Simulation summary

RPBE-D3//r²SCAN+rVV10 run on dicobalt hexacarbonyl tert-butylacetylene adsorbed on bare monoclinic ZrO2(-111), coverage 0.75 per nm², intact (remark: not checked against measurements; at best metastable, as a reacted form is lower in r2SCAN+rVV10) finished: adsorbate binding energy Eb (more negative = stronger binding) = -0.83 eV
RPBE//r²SCAN+rVV10 run on clean Si(001)-2×1, with one P atom just under the site, reaction AsH3(g) → AsH2* + H* (dissociative adsorption) at the two atoms of one dimer (bare Si and bare Si), 2.36 nm² cell (remark: r2SCAN+rVV10 missed its lab check on barriers; a lower path may exist; the adsorbed state is at another site) finished: activation barrier from the adsorbed state = 0.58 eV
HSE06 on r²SCAN+rVV10 geometries run on antipolar orthorhombic Pbca HfO2 with a beryllium cation fraction of 3.12% and a compensating oxygen-vacancy concentration of 1.56% of O sites, 0 GPa, Hf31BeO63 quasirandom supercell, single configuration (remark: not checked against measurements) finished: theoretical band gap Eg (counting any defect levels) = 5.30 eV
DFT (r2SCAN) run on monoclinic hafnium oxide (space group No. 14), N substitutional on O, O sublattice position coordinated by 3 Hf atoms, mean separation 2.08 Å, total spin magnetization 1 μB (charge state +2), 0 μB (charge state +1), metastable state of the +1 defect (remark: it has rearranged away from the named sites; one charge is never the lowest (negative U); the host also self-traps holes; from an extrapolated curve; such barriers missed their lab check, and real ones can be far lower) finished: ΔEb for hole capture, q = +1 (classical, from potential energy curves along the configuration coordinate) = 0.01 eV, hole capture barrier from Marcus theory (initial charge state +1) = 0.00 eV
DD-PBE0 run on an interstitial O2 molecule in amorphous In-Ga-Zn oxide (In:Ga:Zn = 2:1:1), at a site beside a void where it rests at charge 0 as a triplet O2 molecule, with O bonded to no metal, and O bonded to Zn at 2.49 Å, Fermi level at the conduction band minimum, against O2 gas (remark: a learned potential made the glass; not checked against measurements, and a related check on crystals missed; without dispersion; one site in one model) finished: formation energy of the defect in the 0 charge state = 1.26 eV, formation energy of the defect in the -1 charge state = 0.27 eV, formation energy of the defect in the -2 charge state = -0.32 eV
HSE06-D3(BJ)//r²SCAN+rVV10 run on LaCl3 (10-10), reaction La* + 3 Cl* + TMEDA(g) → La vacancy + LaCl3(TMEDA)(g) (TMEDA = tetramethylethylenediamine) at a top La atom (originally bonded to 8 Cl), A = 1.96 nm² per surface cell (remark: not checked against measurements) finished: overall reaction energy per removed atom = 2.88 eV
ωB97M-V/C-PCM//B3LYP-D4 run on aqueous reaction Si(OH)3(N(CH3)2) + H3PO4 → CH3(NHCH3) + Si(OH)3(OP(O)(OH)2), 1 molar in pure water, molecules treated as undissociated, explicit solvent omitted (remark: checked against only a few measurements) finished: ΔrG(25 °C) = -51.4 kJ mol⁻¹
HSE06 (partly with r²SCAN force constants) + T-matrix and Boltzmann transport run on 4H-silicon carbide, Er substitutional on Si, 4H, Si(k) site, q = -1, free-carrier scattering neglected, directionally averaged (remark: the same calculation in r2SCAN missed its lab check on dopants that give free carriers; the defect's scattering is probably a little low; rough, as it's largely extrapolated to long waves; from a small supercell, whose images affect the defect strongly) finished: phononic thermal conductivity at 300 K with 1 × 10²¹ defects per cubic centimetre = 37.6 W/m-K